## amorphous SiO<sub>2</sub> surface with OH at an areal density of 4.1 nm⁻², C atom (in a molecule with no bond to the surface; bonded to 2 H, N and C) of intact adsorbed (3-aminopropyl)triethoxysilane, surface concentration Γ = 0.69 nm⁻²
HSE06 ΔSCF on r2SCAN+rVV10 geometries results
remark: not checked against measurements; one small patch, and a learned potential made the glass; the surface is metastable, as it has a lower form
core-level C 1s binding-energy shift (relative to C bonded to 2 H, N and C in gaseous APTES): 0.45 eV